one bismuth atom on an unsupported 1T-HfSe2 monolayer with two selenium vacancies, one on each side, at the closest possible distance by HSE06+rVV10 on r2SCAN+rVV10 geometries (remark: not checked against measurements; may not be converged; the empty opening is metastable; leaving the opening costs more) -> Eb for penetration through the sheet, from the landing site 1.75 eV
single Rh atom on free-standing monolayer 1H-MoSe2 with a V_MoSe6 vacancy complex (one Mo and its six Se neighbours missing) by r2SCAN+rVV10 (remark: not checked against measurements; the empty opening is metastable; the atom falls into the opening, which then holds it; a hop in from further out wasn't calculated; leaving the opening costs more) -> Eb for penetration through the sheet, from the landing site 0.00 eV
one molybdenum atom on an unsupported 1H-phase NbS2 monolayer with one sulfur vacancy on the upper side by RPBE on rev-vdW-DF2 geometries (remark: not checked against measurements; a trap on the path costs more to leave; from below, a trap on the path costs more to leave) -> out-of-plane diffusion barrier across the sheet from the top side, from the landing site 1.53 eV, out-of-plane diffusion barrier across the sheet from the bottom side, from the landing site 1.55 eV
single Au adatom on a free-standing pristine 1H-TaS2 monolayer by rev-vdW-DF2 (remark: not checked against measurements) -> Eb for penetration through the sheet, from the landing site 3.33 eV
isolated Cr atom on suspended single-layer h-BN with a V_B defect whose 3 nearest-neighbour atoms are replaced by O by rev-vdW-DF2 on r2SCAN+rVV10 geometries (remark: not checked against measurements; assumes that the spin changes freely) -> Eb for penetration through the sheet, from the landing site 2.35 eV
Y single atom on suspended monolayer h-BN containing a four-atom vacancy cluster (B + 3 nearest neighbours) by RPBE on r2SCAN+rVV10 geometries (remark: not checked against measurements; leaving the opening costs more) -> Eb for penetration through the sheet, from the landing site 0.11 eV
one Co atom on free-standing monolayer 1H-WS2 with two neighbouring empty S columns by HSE06+rVV10 on r2SCAN+rVV10 geometries (remark: not checked against measurements; assumes that the spin changes freely) -> Eb for penetration through the sheet, from the landing site 2.65 eV
one zinc atom on an unsupported, defect-free hexagonal bilayer of SiO2 by RPBE on r2SCAN+rVV10 geometries (remark: not checked against measurements) -> Eb for penetration through the sheet, from the landing site 1.65 eV
one Nb atom on a free-standing 1H-WS2 sheet with a WS3 vacancy complex cut from the top side, three S neighbours of the missing W being absent by RPBE on r2SCAN+rVV10 geometries (remark: not checked against measurements; leaving the opening costs more) -> out-of-plane diffusion barrier across the sheet from the bottom side, from the landing site 0.85 eV
one In atom on free-standing monolayer 1H-WSe2 with two Se vacancies, one in each face and as close as they can be by rev-vdW-DF2 on r2SCAN+rVV10 geometries (remark: not checked against measurements; the saddle is unconfirmed) -> Eb for penetration through the sheet, from the landing site 3.26 eV
one Sn atom on unsupported 1T-PtSe2 monolayer with one missing Pt atom by r2SCAN+rVV10 (remark: not checked against measurements; may not be converged; the atom pulls one of the sheet's from its place; a trap on the path costs more to leave; from below, a trap on the path costs more to leave; assumes that the spin changes freely; leaving the opening costs more) -> out-of-plane diffusion barrier across the sheet from the top side, from the landing site 1.06 eV, out-of-plane diffusion barrier across the sheet from the bottom side, from the landing site 1.15 eV
one potassium atom on an unsupported 1H-phase NbS2 monolayer with one sulfur vacancy on the upper side by r2SCAN+rVV10 on rev-vdW-DF2 geometries (remark: not checked against measurements; noisy, as this method makes the sheet falsely magnetic) -> out-of-plane diffusion barrier across the sheet from the top side, from the landing site 6.34 eV, out-of-plane diffusion barrier across the sheet from the bottom side, from the landing site 6.42 eV
single In adatom on a free-standing pristine 1H-MoS2 monolayer by RPBE on r2SCAN+rVV10 geometries (remark: not checked against measurements) -> Eb for penetration through the sheet, from the landing site 7.27 eV
one Ni atom on a free-standing 1H-MoTe2 monolayer with a top-bottom Te vacancy pair at the closest possible separation by r2SCAN+rVV10 (remark: not checked against measurements) -> Eb for penetration through the sheet, from the landing site 0.61 eV
one Cd atom on a free-standing 1H-TaS2 monolayer with a top-bottom S vacancy pair at the closest possible separation by rev-vdW-DF2 (remark: not checked against measurements) -> Eb for penetration through the sheet, from the landing site 2.34 eV
single Cr atom on free-standing graphene with a mono-H-terminated divacancy (4 rim atoms, one H each) by HSE06+rVV10 on r2SCAN+rVV10 geometries (remark: not checked against measurements; assumes that the spin changes freely) -> Eb for penetration through the sheet, from the landing site 0.70 eV
one Ag atom on a free-standing 1H-WS2 monolayer with a top-bottom S vacancy pair at the closest possible separation by HSE06+rVV10 on r2SCAN+rVV10 geometries (remark: not checked against measurements) -> Eb for penetration through the sheet, from the landing site 5.00 eV
one Sc atom on suspended single-layer h-BN with a 21.8° tilt GB made of 5-7 rings, B-B bonded by RPBE on r2SCAN+rVV10 geometries (remark: not checked against measurements; assumes that the spin changes freely) -> out-of-plane diffusion barrier across the sheet from the top side, from the landing site 2.61 eV, out-of-plane diffusion barrier across the sheet from the bottom side, from the landing site 3.03 eV
one Nb atom on free-standing monolayer h-BN with a single B vacancy whose 3 rim atoms are replaced by O by HSE06+rVV10 on r2SCAN+rVV10 geometries (remark: not checked against measurements; a trap on the path costs more to leave; assumes that the spin changes freely) -> Eb for penetration through the sheet, from the landing site 1.48 eV
Cs (single atom) / pristine free-standing graphene by r2SCAN+rVV10 (remark: not checked against measurements) -> Eb for penetration through the sheet, from the landing site 19.30 eV
isolated Sr atom on unsupported graphene with a carbon divacancy by RPBE on r2SCAN+rVV10 geometries (remark: not checked against measurements; assumes that the spin changes freely) -> Eb for penetration through the sheet, from the landing site 4.77 eV
one chromium atom on an unsupported 1H-phase NbS2 monolayer with one sulfur vacancy on the upper side by rev-vdW-DF2 (remark: not checked against measurements; assumes that the spin changes freely) -> out-of-plane diffusion barrier across the sheet from the top side, from the landing site 2.01 eV, out-of-plane diffusion barrier across the sheet from the bottom side, from the landing site 2.01 eV
one Au atom on free-standing monolayer 1H-MoS2 with three empty S columns about one ring by HSE06+rVV10 on r2SCAN+rVV10 geometries (remark: not checked against measurements; leaving the opening costs more) -> Eb for penetration through the sheet, from the landing site 1.15 eV
single Li adatom on a free-standing pristine 1H-MoS2 monolayer by rev-vdW-DF2 on r2SCAN+rVV10 geometries (remark: not checked against measurements) -> Eb for penetration through the sheet, from the landing site 4.39 eV